1. amorphous SiO2 with 4.1 OH per nm², reaction O-H* + Ru(chd)(CO)3 → O-Ru(CO)3(chd·H)* (Ru(chd)(CO)3 = tricarbonyl(1,3-cyclohexadiene)ruthenium), 1.45 nm² cell: r2SCAN+rVV10 (remark: this method missed its lab check on barriers; an approximate top, which may be no true saddle; one patch of a glass that a learned potential made; the slab has a lower form) ETS − EIS, with the adsorbed state as initial state (IS) 0.88 eV, TS energy relative to separated reactants -0.08 eV
2. amorphous-phase HfO2, θ(F) = 6.7 nm⁻², etch step *HfF4 + HF(g) → *HfF4-F + H (on 1 O) (HF splitting its H-F bond), starting geometry around one Hf atom: Hf-O bonds of 1.96, 2.03, 2.03 Å, Hf-F bonds of 2.16, 2.18, 2.25, 2.43 Å, in a cell of 1.19 nm²: rev-vdW-DF2//r2SCAN+rVV10 (remark: not checked against measurements; one patch of a glass that a learned potential made; one site of one small amorphous model; other bonds change too; the product isn't quite the equation's; the surface is metastable, as it has a lower form) E(product) − E(separated reactants) -0.69 eV
3. gas-phase reaction Sn(iPr-amd)2 + H2O → Sn(OH)(iPr-amd) + HiPr-amd, iPr-amd: N,N'-diisopropylacetamidinato: ωB97M-V (remark: not checked against measurements; the saddle lies below the separated products; the reactants first form a complex; the barrier from the reactants' complex may be much higher) single-step enthalpy of the transition state relative to separated reactants at 298 K -5.7 kJ/mol, ΔG^‡ at 298 K, 1 bar for one step, referenced to isolated reactants 43 kJ/mol, ΔG^‡ at 500 K, 1 bar for one step, referenced to isolated reactants 76 kJ/mol, ΔG^‡ at 700 K, 1 bar for one step, referenced to isolated reactants 110 kJ/mol, ΔS^‡ of the elementary step at 298 K and 1 bar, vs. separated reactants -163 J/(mol K)
4. gas-phase dissociation AlH2(NHMe)⁻ → AlH2 + NHMe⁻: ωB97M-V//ωB97X-D3(BJ) (remark: not checked against measurements; the ion is at best metastable) reaction energy for dissociation at 0 K 3.76 eV
5. orthorhombic Hf0.5Zr0.5O2 sandwiched between two TiN(111) electrodes with 5.6 extra O/nm², N atom (bonded to 5 Ti at 1.98 to 2.29 Å; 1.9 Å from the defect's centre; 0.7 Å into the electrode from the electrode's outer plane that the polarization points towards) at interstitial H (2.6 Å into the electrode from the electrode's outer plane that the polarization points towards) in a stack: r2SCAN (remark: one small model of the interface; the oxide has a head-to-head domain wall) net atomic charge of N from Bader analysis of the ground state -1.74 e
6. amorphous InGaZnO_x (In/Ga/Zn molar ratio 1/2/1), O atom (bonded to 2 In and 1 Ga; 3.64 Å from the defect) at interstitial H (charge -1; as a hydroxyl; nearest metals Ga at 2.4 Å, In at 2.5 Å, Ga at 3.0 Å, In at 3.3 Å and Ga at 3.3 Å): LAK on r2SCAN geometries (remark: such values missed their lab check; a learned potential made the glass; metals trap two of the electrons, and in HSE06 such forms are almost never as stable as charge +1; includes a lasting rearrangement of the glass) ¹⁷O quadrupole coupling constant (C_Q) 5.09 MHz
7. interstitial H near the Si3N4/Si(001) interface, d = 0.5 Å into Si from interface 1, N-bonded (1) for q = +1, Si-bonded (1) for q = -1: r2SCAN (remark: one site in one model; its depth differs with its charge; the same calculation in HSE06 missed its lab check) Fermi energy relative to the Si VBM at which charge states +1 and -1 are equally stable 0.57 eV
8. polar o-HfO2 with 6.25% of the cations replaced by Ti, Hf30Ti2O64 SQS (one configuration), (111) film, in-plane strain -2% biaxial, single domain, long axis labelled 1, polarization axis labelled 3 with its sense taken from the fluorite parent: PBEsol (remark: not checked against measurements) elastic constant C11 433 GPa, elastic constant C22 410 GPa, elastic constant C33 389 GPa, elastic constant C23 139 GPa, elastic constant C13 136 GPa, elastic constant C12 179 GPa
9. gas-phase ion-pair formation e⁻ + Ru(CO)4(NMe3) → Ru(CO)4⁻ + NMe3⁺ + e⁻: r2SCAN-D4//ωB97X-D3(BJ) (remark: not checked against measurements) thermochemical reaction threshold ΔE(0 K) 6.45 eV
10. free pair of neutral platinum and mercury atoms, lowest potential curve found, separated-atom asymptote set to zero: scalar-relativistic ωB97M-V (remark: not checked against measurements) E_int at R = 1 Å 361.8 eV, E_int at R = 1.1 Å 232.3 eV
11. α-beryllia, interstitial Co: r2SCAN with HSE06 band edges (remark: a lower state may be missing; less sure for a partly filled d or f shell; an unsure finite-size correction; a charge may not be stable; the host's gap may be too narrow) triple acceptor level (2-/3-) above Ev 8.87 eV, triple acceptor level (2-/3-) below Ec 0.70 eV
12. pristine molybdenum (110) substrate, surface Mo atom (bonded to 10 Mo, and to N of the adsorbate; 0.1 Å above the adsorbate-free surface's top heavy atom; one of 2 alike) beside reacted Sn(NMe2)4 (split into C4H12N2Sn (on Mo) and 2 × C2H6N (on Mo)), coverage = 0.89/nm2: PBEsol ΔSCF on r2SCAN+rVV10 geometries (remark: its lab check passed, but had no case like this; other products may be lower) Mo 3d5/2 binding energy (referenced to the Fermi level, calibrated to one measured line) 227.72 eV, Mo 3d5/2 core-level shift with respect to the substrate line -0.17 eV
13. amorphous In-Ga-Zn oxide (In:Ga:Zn = 5:1:3), O atom (bonded to 2 In and 2 Zn; 3.63 Å from the defect) at interstitial H (charge -1; as H on metal; nearest metals In at 1.8 Å, In at 2.1 Å, Zn at 2.3 Å, In at 3.2 Å and In at 3.3 Å): LAK on r2SCAN geometries (remark: such values missed their lab check; a learned potential made the glass; usually not the lowest form at this charge; includes a lasting rearrangement of the glass; the sign means little, as η is near 1) ¹⁷O quadrupole coupling constant (C_Q) -2.28 MHz
14. Al(hfac)(CH3)2 adsorbed on Rh(211), hfac: hexafluoroacetylacetonate: rev-vdW-DF2 (remark: this method missed its lab check; some starts fell apart, so it may be short-lived) adsorption energy ΔE_ads (exothermic negative) -2.69 eV, E_f [Al(s)/CH4(g)/H2O(g)/HF(g)/H2(g) references] 6.47 eV
15. polar orthorhombic Hf0.5Zr0.5O2 containing Si on 3.12% of cation sites and uncompensated V_O on 1.56% of O sites, σ = 0, Zr16Hf15SiO63 SQS (one configuration), monodomain, direction 1 = longest axis, direction 3 = +P defined from the fluorite structure: r2SCAN (remark: not checked against measurements) e33 piezoelectric coefficient -1.13 C/m2, e31 piezoelectric coefficient -1.80 C/m2, e32 piezoelectric coefficient -1.62 C/m2, e15 piezoelectric coefficient -0.28 C/m2, e24 piezoelectric coefficient 0.67 C/m2
16. gaseous CH3F, name: fluoromethane: binary-encounter-Bethe (BEB) theory on Hartree-Fock orbitals with an ωB97M-V threshold (remark: not checked against measurements) total electron ionization cross section at 200 eV 3.40 Å², total electron ionization cross section at 500 eV 2.14 Å², total electron ionization cross section at 1000 eV 1.33 Å²
17. a bilayer of WSSe (S-W-Se from the bottom) on WSe2 midway between AbA BaB and AbA CbC stacking, sites lettered from the bottom, anions in capitals, strained to a common lattice: RPA@PBEsol on r2SCAN+rVV10 geometries (remark: not checked against measurements; sensitive to the layer spacing, which this method didn't relax) relative stacking energy (AbA BaB set to zero) 22.18 meV per unit cell
18. amorphous indium zinc oxide with an atomic In:Zn ratio of 1:5, O atom (bonded to 4 Zn; 3.15 Å from the defect) at interstitial H (charge +1; as a hydroxyl; nearest metals Zn at 2.4 Å, Zn at 2.4 Å, Zn at 2.4 Å, Zn at 2.5 Å and Zn at 2.5 Å): r2SCAN (remark: such values missed their lab check; a learned potential made the glass) ¹⁷O quadrupole coupling constant (C_Q) 2.57 MHz, electric field gradient asymmetry parameter 0.70
19. cubic ScNi4Sn (F-43m, cubic), crystal structure from r2SCAN: r2SCAN + spin-orbit coupling ballistic conductance per unit area across the (001) plane 0.476 ×10¹⁵ S/m², ballistic conductance per unit area across the (110) plane 0.505 ×10¹⁵ S/m², ballistic conductance per unit area across the (111) plane 0.515 ×10¹⁵ S/m²
20. gas-phase reaction HCl + Si(OH)(OSiH3)3 → H2O + SiCl(OSiH3)3, second reactant: a molecular model of a lone silanol; surface modeled: silica: PBE0-D3(BJ)//ωB97X-D3(BJ) (remark: not checked against measurements) enthalpy change from reactants to products at 298 K 8.3 kJ/mol
21. the gas-phase dissociation RhMeCl⁺ → RhCl⁺ + CH3: ωB97M-V//ωB97X-D3(BJ) (remark: not checked against measurements) reaction energy for dissociation at 0 K 2.30 eV
22. CaIn2 (P63/mmc), r2SCAN structure: r2SCAN + Boltzmann transport with a constant mean free path (remark: this method missed its lab check; the mean Hall coefficient's sign depends on the scattering that is assumed; the bands' parts of the mean Hall coefficient nearly cancel, so unequal scattering could change even its sign; so anisotropic that a polycrystal's value can lie far from the mean) ordinary Hall effect (OHE) coefficient in a weak a-axis magnetic field at 295 K (negative for electrons) -1.96 ×10⁻¹⁰ m³/C, ordinary Hall resistivity per unit field ρH/B at 295 K for weak B along c (negative for electron-like conduction) -13.9 ×10⁻¹⁰ m³/C, direction-averaged ordinary low-field Hall coefficient RH at 295 K (negative for electrons) -5.93 ×10⁻¹⁰ m³/C
23. gas-phase ion-pair formation e⁻ + YCl2(OEt) → YCl(OEt)⁺ + Cl⁻ + e⁻: B2GP-PLYP-D3(BJ)//ωB97X-D3(BJ) (remark: not checked against measurements) thermochemical reaction threshold ΔE(0 K) 7.67 eV
24. amorphous In-Zn oxide (In:Zn = 5:1), In atom (bonded to 5 O; 3.29 Å from the defect) at an O vacancy (charge 0; the missing O was bonded to 3 In and 1 Zn; nearest metals In at 1.8 Å, Zn at 2.4 Å, In at 2.6 Å, In at 2.7 Å and In at 3.0 Å): HSE06 on r2SCAN geometries (remark: such values missed their lab check, which had only other elements; a learned potential made the glass; it may ionize in a larger cell) ¹¹⁵In C_Q 212 MHz